DFT results

We ran r2SCAN+SOC on CuNbTe2 (001) (P21/m) (13.8 Å thick film) and found that its surface energy is 0.54 J/m2.
We ran PET-MAD-S 1.6 (machine-learned potential) on GaInN5Sc3 (010) (Imm2) (9.0 Å thick film) and found that its surface energy is 1.18 J/m2.
We ran PET-OMat-S+D3(BJ) (machine-learned potential) on In4NP3 (11-20) (P3m1) (6.0 Å thick film) and found that its surface energy is 0.73 J/m2.
We ran WC on AlIr2Zn (110) (Fm-3m) (10.6 Å thick film) (remark: doubtful: it includes the strain energy of another functional's geometry) and found that its surface energy is 2.31 J/m2.
When FeLaSi2 (11-20) (R-3m) (5.9 Å thick film) is calculated with DFT-PBEsol (remark: doubtful), the surface energy is 1.65 J/m2.
When H6PtSr2 (110) (Cmce) (7.7 Å thick film) is calculated with DFT-HSE06, the surface energy is 0.58 J/m2.
When the (11-20) surface of MgHf2C (R-3m) (6.5 Å film) is calculated with DFT-HSE06 (remark: doubtful: it includes the strain energy of another functional's geometry), the surface energy is 2.20 J/m2.
We ran DFT-PBEsol on the (100) surface of PdAu4In (C2/m) (17.4 Å film) and found that its surface energy is 1.18 J/m2.
We ran DFT-PBEsol on AgCaS3Y (010) (P21/m) (7.8 Å thick film) and found that its surface energy is 0.78 J/m2.
We ran DFT-PBEsol on GeNi2Y (10-10) (P63/mmc) (3.5 Å thick film) and found that its surface energy is 2.03 J/m2.
When the (11-20) surface of Ni2SnSb (P-6m2) (9.8 Å film) is calculated with MACE-MPA-0 (machine-learned potential), the surface energy is 1.04 J/m2.
We ran DFT-r2SCAN on Ca2In3 (100) (Fdd2) (5.4 Å thick film) and found that its surface energy is 0.72 J/m2.
When MgTi (101) (P4/nmm) (16.4 Å thick film) is calculated with DFT (LDA) (remark: doubtful: it includes the strain energy of another functional's geometry), the surface energy is 1.44 J/m2.
When LaZn4 (110) (Cmcm) (15.9 Å thick film) is calculated with DFT-r2SCAN, the surface energy is 1.04 J/m2.
When BCu2Se3 (100) (Cmc21) (11.0 Å thick film) is calculated with BEEF-vdW (remark: doubtful: it includes the strain energy of another functional's geometry), the surface energy is 0.30 J/m2.
We ran SCAN+rVV10 on Ag2Cu3 (10-11) (R-3m) (9.4 Å thick film) (remark: doubtful: it includes the strain energy of another functional's geometry) and found that its surface energy is 1.35 J/m2.
When lithium chloride (11-20) (P63/mmc) (10.6 Å thick film) is calculated with PBEsol+D3(BJ) (remark: doubtful: it includes the strain energy of another functional's geometry), the surface energy is 0.64 J/m2.
We ran r2SCAN+SOC on PdTa3 (100) (Cmmm) (8.6 Å thick film) and found that its surface energy is 2.75 J/m2.
When the (010) surface of Na2US3 (C2/m) (5.9 Å film) is calculated with DFT-r2SCAN (remark: doubtful: it includes the strain energy of another functional's geometry), the surface energy is 1.29 J/m2.
When the (11-20) surface of YNi2In (R-3m) (6.6 Å film) is calculated with DFT-r2SCAN, the surface energy is 1.48 J/m2.
We ran r2SCAN+D3(BJ) on AgIn3 (11-20) (P-6m2) (4.8 Å thick film) and found that its surface energy is 0.64 J/m2.
We ran DFT-PBEsol on Au2ScSi (001) (Cmcm) (10.4 Å thick film) and found that its surface energy is 1.69 J/m2.
When Al4GaN5 (110) (I4/m) (4.6 Å thick film) is calculated with DFT (LDA) (remark: doubtful: it includes the strain energy of another functional's geometry), the surface energy is 2.78 J/m2.
When Al4Ni3Ru2Ti (110) (P4mm) (8.4 Å thick film) is calculated with BLYP (remark: doubtful: it includes the strain energy of another functional's geometry), the surface energy is 1.17 J/m2.
When Ni2Ru5 (11-20) (R-3m) (6.6 Å thick film) is calculated with DFT-PBEsol, the surface energy is 2.98 J/m2.
We ran DFT-r2SCAN on Al5CoPd4 (110) (P4/mmm) (6.3 Å thick film) (remark: doubtful) and found that its surface energy is 1.50 J/m2.
We ran DFT-r2SCAN on Co4Ni5 (100) (I4/mmm) (3.7 Å thick film) and found that its surface energy is 2.54 J/m2.
When AgAl6Cu2Ni (11-20) (P3m1) (8.3 Å thick film) is calculated with vdW-DF3-opt1 (remark: doubtful: it includes the strain energy of another functional's geometry), the surface energy is 1.21 J/m2.
When CuS2Sr (001) (Cmcm) (6.8 Å thick film) is calculated with DFT-HSE06 (remark: doubtful: it includes the strain energy of another functional's geometry), the surface energy is 0.67 J/m2.
We ran DFT-PBEsol on Bi2HfMgPt2 (110) (I-42d) (4.6 Å thick film) and found that its surface energy is 1.04 J/m2.
When the (110) surface of Rb2MnCu2Te4 (C2/m) (7.6 Å film) is calculated with PET-OMat-S (machine-learned potential), the surface energy is 0.23 J/m2.
We ran TPSS on LiNaTe (001) (Pnma) (8.3 Å thick film) (remark: doubtful: it includes the strain energy of another functional's geometry) and found that its surface energy is 0.35 J/m2.